Computed values

MnBO3 (C2/c) by r2SCAN → density 4.18 g/cm³, cohesive energy 5.91 eV/atom
Hf8 Pd11 (P4/mmm, tetragonal) by r2SCAN → energy of formation -0.68 eV per atom
F1 Li1 Ra1 S1 (Cmcm, orthorhombic) by r2SCAN → density 5.69 g/cm³, cohesive energy 4.38 eV/atom
Br4 F2 Hf1 Sc1 (Cmmm, orthorhombic) by r²SCAN+rVV10 → energy of formation -2.49 eV per atom
Cl5 Te2 Zr1 (P-1, triclinic) by r²SCAN+rVV10 → density 3.64 g/cm³, cohesive energy 3.66 eV/atom
F6 Rb2 Ti1 V1 (C2/m, monoclinic) by r²SCAN+U (remark: the magnetic order is undecided) → net moment 0.10 μB per atom
AgTaS3 (Pmn21) by r2SCAN → energy of formation -0.76 eV per atom
Co2 In1 Lu1 O6 (P2₁/m, monoclinic), treated as non-magnetic by r2SCAN → energy of formation -2.04 eV per atom